* Ga2 O3 (R-3m, rhombohedral): DD-r²SCANH with spin-orbit coupling calculated band gap 5.6 eV; vs measured: Ga2 O3 (β, C2/m): band gap = 4.8 eV (298 K)
* Bi1 Na1 (P4/mmm, tetragonal): r²SCAN volume 28 Å³ per atom